DFT results

pyrochlore La$_2$Zr$_2$O$_7$ was studied in DFT (r2SCAN), where its ⟨q$_{Bader}$⟩(La) equals 2.17 e, its ⟨q$_{Bader}$⟩(Zr) equals 2.68 e and its ⟨q$_{Bader}$⟩(O) equals -1.39 e.